Computed values

Formula; Case; Method; Remark; Result
the reaction MoCl* → Mo* + Cl* on Mo(321) precovered with 16.2 Si per nm²; 1.11 nm² cell; r2SCAN+rVV10//rev-vdW-DF2; "the same calculation in rev-vdW-DF2 missed its lab check on clean surfaces' barriers; the surface itself rearranges; the layer rearranges into a higher form than its reference, and a lower one may exist"; reverse activation barrier from the separately adsorbed products 0.31 eV
decomposition of adsorbed RuCl₂(CO)₂ to adsorbed RuCl₂(CO) and adsorbed CO on Ru(0001) with 9.8 preadsorbed O atoms per nm²; 1.02 nm² cell; optB88-vdW//rev-vdW-DF2; "the same calculation in rev-vdW-DF2 missed its lab check on clean surfaces' barriers; the layer rearranges into a higher form than its reference, and a lower one may exist; the barrier may be too high, as the path starts above the reactants' lowest state"; reverse activation barrier from the separately adsorbed products 1.20 eV
the reaction N2* → 2 N* on Si-terminated CoSi2(111) precovered with 16.1 Si per nm²; 1.12 nm² cell; rev-vdW-DF2; "this method missed its lab check on clean surfaces' barriers; the surface itself rearranges; the products may have a lower form, or attract"; reverse activation barrier from the separately adsorbed products 1.23 eV
the reaction H2* → 2 H* on Rh(111) precovered with 1.3 (Cp) per nm²; 1.57 nm² cell; optB88-vdW//rev-vdW-DF2; the same calculation in rev-vdW-DF2 missed its lab check on clean surfaces' barriers; "reverse activation barrier from the separately adsorbed products 0.61 eV; energy of the transition state relative to the gas-phase reactant -0.31 eV"
HI(a) → H(a) + I(a) step on a tetragonal MoSi₂(112) slab with Si termination and a pre-existing O adlayer of 14.5 atoms per nm²; 1.24 nm² cell; r2SCAN+rVV10//rev-vdW-DF2; "the same calculation in rev-vdW-DF2 missed its lab check on clean surfaces' barriers; the surface itself rearranges; the layer has a lower arrangement that the search missed; may include a further rebuilding of the surface; the products may have a lower form, or attract"; reverse activation barrier from the separately adsorbed products 1.65 eV
the reaction SiH4* → SiH3* + H* on Si-terminated C54-TiSi2(111) precovered with 4.4 CH3CH(CH3)O per nm²; 1.36 nm² cell; r2SCAN+rVV10//rev-vdW-DF2; "the same calculation in rev-vdW-DF2 missed its lab check on clean surfaces' barriers; the surface itself rearranges; an adsorbed state may be short-lived; the layer has a lower arrangement that the search missed; counts from the reactant's rearranged layer; the top may be too high, as its layer is in a higher form than the reactant's; the search may have missed a lower arrangement of the layer"; reverse activation barrier from the separately adsorbed products 0.74 eV
reaction Sc(cyclo[C(CH2)CHCHCHCH])* → Sc* + cyclo[C(CH2)CHCHCHCH]* on Al/Sc-terminated Al3Sc(111) precovered with 12.1 N per nm²; 1.16 nm² cell; RPBE//rev-vdW-DF2; "the surface itself rearranges; the layer rearranges into a higher form than its reference, and a lower one may exist; the layer rearranges into a lower form than its reference; the layer has a lower arrangement that the search missed; counts from the reactant's rearranged layer; the top may be too high, as its layer is in a higher form than the reactant's; may include a further rebuilding of the surface"; reverse activation barrier from the separately adsorbed products 2.81 eV
reaction IrF* → Ir* + F* on Ir(211) precovered with 7.3 CO per nm²; 1.09 nm² cell; rev-vdW-DF2; "this method missed its lab check on clean surfaces' barriers; the layer rearranges into a lower form than its reference; the layer has a lower arrangement that the search missed"; reverse activation barrier from the separately adsorbed products 0.21 eV
reaction HCl* → Cl* + H* on Al-terminated θ-CuAl2(001) precovered with 9.6 Cl per nm²; 1.46 nm² cell; r2SCAN+rVV10//rev-vdW-DF2; "the same calculation in rev-vdW-DF2 missed its lab check on clean surfaces' barriers; the surface itself rearranges; an adsorbed state may be short-lived; the layer has a lower arrangement that the search missed; may include a further rebuilding of the surface"; reverse activation barrier from the separately adsorbed products 1.62 eV
reaction (Cp)* → cyclo[CCHCHCHCH]* + H* on Al/Ni-terminated NiAl(110) precovered with 12.8 Al per nm²; 0.94 nm² cell; rev-vdW-DF2; this method missed its lab check on clean surfaces' barriers; "reverse activation barrier from the separately adsorbed products 1.12 eV; energy of the transition state less that on the clean surface, both relative to the gas 0.37 eV"